| compound | symmetry | theory | result |
|---|---|---|---|
| La3HfP5 | P63/mcm | r2SCAN | shortest Hf–P distance 2.63 Å; shortest La–P distance 2.97 Å; smallest phosphorus–phosphorus separation d_min 2.99 Å |
| Ba3LaIrO6 | R-3c | r2SCAN | shortest Ir–O distance 2.13 Å; shortest La–O distance 2.42 Å; shortest Ba–O distance 2.73 Å |
| YZn | Pnma | r2SCAN | smallest zinc–zinc separation d_min 2.79 Å; shortest Y–Zn distance 3.01 Å |
| SrIrPtGa2 | P4/nmm | r2SCAN | shortest Ir–Ga distance 2.49 Å; shortest Pt–Ga distance 2.54 Å; shortest Sr–Ir distance 3.27 Å |
| Pd2Pt5Bi | Pbam | r2SCAN | shortest Pd–Pt distance 2.77 Å; smallest platinum–platinum separation d_min 2.79 Å; shortest Pd–Bi distance 2.80 Å |
| HfNbTe4 | P-3m1 | r2SCAN+rVV10 | shortest Nb–Te distance 2.83 Å; shortest Hf–Te distance 2.86 Å |
| V12Ga3Ge | Pmmm | r2SCAN | smallest vanadium–vanadium separation d_min 2.33 Å; shortest V–Ge distance 2.64 Å; shortest V–Ga distance 2.65 Å |
| LaUSe4 | C2/m | r2SCAN+rVV10 | shortest U–Se distance 2.72 Å; shortest La–Se distance 2.99 Å |